{"compound": "IrH(PF3)3 + N2O → IrH(O)(PF3)3 + N2 (O transfer, gas phase)", "method": "PBE0-D3(BJ)//ωB97X-D3(BJ)", "remark": "the same calculation in ωB97M-V missed its lab check on activation energies; strong spin-orbit coupling is left out; a far lower saddle may exist", "enthalpy change from the isolated reactants to the transition state of step 2 of 2 on the S = 1 surface at 298 K [kJ mol⁻¹]": 176.5}
{"compound": "gas-phase Si2H6 activation by Ru(CH2CHCH2)2 through oxidative addition to yield Ru(CH2CHCH2)2(SiH3)2", "method": "r2SCAN-D4//ωB97X-D3(BJ)", "remark": "the same calculation in ωB97M-V missed its lab check on activation energies", "TS enthalpy at 298 K relative to separated reactants (singlet pathway, step 2 of 2) [kJ mol⁻¹]": -132.3}
{"compound": "metathesis reaction WO2Cl2 + Ga(CH3)3 → WO2(CH3)Cl + Ga(CH3)2Cl in the gas phase", "method": "ωB97M-V//ωB97X-D3(BJ)", "remark": "not checked against measurements; DFT didn't confirm the whole path; part of the path wasn't followed, so the barrier may be higher", "singlet TS enthalpy at 298 K with respect to the isolated reactants [kJ mol⁻¹]": -12.6}
{"compound": "the gas-phase ligand exchange Ir(acac)3 + BH3 → IrH(acac)2 + BH2OC(CH3)(CHC(CH3)(O))", "system": "acac: acetylacetonate", "method": "PW6B95-D3(BJ)//ωB97X-D3(BJ)", "remark": "not checked against measurements", "TS enthalpy at 298 K relative to separated reactants (singlet pathway, step 1 of 2) [kJ mol⁻¹]": 11.1}
{"compound": "metathesis reaction TiI4 + In(CH3)3 → Ti(CH3)I3 + In(CH3)2I in the gas phase", "method": "ωB97M-V//ωB97X-D3(BJ)", "remark": "not checked against measurements; part of the path wasn't followed, so the barrier may be higher", "singlet TS enthalpy at 298 K with respect to the isolated reactants [kJ mol⁻¹]": 7.1}
{"compound": "metathesis reaction Pt(CH2CHCH2)2 + GeH4 → PtH(CH2CHCH2) + GeH3CH2CHCH2 in the gas phase", "method": "ωB97M-V//ωB97X-D3(BJ)", "remark": "not checked against measurements", "TS enthalpy at 298 K relative to separated reactants (singlet pathway, step 2 of 2) [kJ mol⁻¹]": 76.4}
{"compound": "metathesis reaction NbF5 + In(CH3)3 → Nb(CH3)F4 + In(CH3)2F in the gas phase", "method": "r2SCAN-D4//ωB97X-D3(BJ)", "remark": "not checked against measurements", "TS enthalpy at 298 K relative to separated reactants (singlet pathway, step 2 of 2) [kJ mol⁻¹]": -50.9}
{"compound": "gas-phase exchange Pt(CH3)2(cod) + SiH2Cl2 = PtH(CH3)(cod) + SiHCl2CH3", "system": "cod: 1,5-cyclooctadiene", "method": "r2SCAN-D4//ωB97X-D3(BJ)", "remark": "not checked against measurements; part of the path wasn't followed, so the barrier may be higher", "TS enthalpy at 298 K relative to separated reactants (singlet pathway, step 2 of 2) [kJ mol⁻¹]": 48.7}